compound & space group & system & functional & remark & result \\
\hline
10^20.45 cm⁻³ Ga-doped germanium grown at a temperature of 450 °C & - & - & HSE (25% exact exchange in Si, 33% in Ge) defect energies in mass action & an upper limit & log₁₀(compensating charge density/cm⁻³) 12 \\
hexagonal pentatitanium trisilicide(10-11) slab & - & - & r2SCAN & - & surface energy 2.36 J m⁻² \\
NaBaRhSi & P4/nmm & - & r2SCAN+rVV10 & - & volume 30.2 Å³ per atom \\
zinc-blende BeSe & F-43m & interstitial H & the study of a defect (r2SCAN, against HSE06's band edges) & - & E_form (mid-gap Fermi level, growth conditions favoring the defect) 2.72 eV \\